First-principles data

Calculations on a free-standing (100) slab of nonpolar orthorhombic (Pbcn) ZrO₂ with 6 cation layers (indexed with a = 5.0 Å, b = 5.6 Å, c = 5.2 Å, clean slab biaxially strained by +3%) with r2SCAN on r2SCAN+rVV10 geometries (remark: not checked against measurements) yield an energy of the equally strained crystal that it was cut from relative to the bulk monoclinic (P21/c) phase without strain of 131.1 meV per cation.
Calculations on an unsupported (001) nanosheet comprising 6 cationic layers of orthorhombic Pca21-HfO₂ (ε_biaxial = -1.5%, bare slab, polar axis ∥ [001], +/− faces defined by as-cut P) with PBEsol on r2SCAN+rVV10 geometries (remark: not checked against measurements) yield an energy of the equally strained crystal that it was cut from relative to the bulk monoclinic (P21/c) phase without strain of 84.0 meV per cation.
With PBEsol on r2SCAN+rVV10 geometries, we obtain for an unsupported (011) nanosheet comprising 8 cationic layers of orthorhombic Pca21-Hf₀.₅Zr₀.₅O₂ (polar axis c, Hf and Zr in alternate planes, at -3% biaxial strain, bare, faces named by its polarization as cut) (remark: not checked against measurements) an energy of the equally strained crystal that it was cut from relative to the bulk monoclinic (P21/c) phase without strain of 121.2 meV per cation.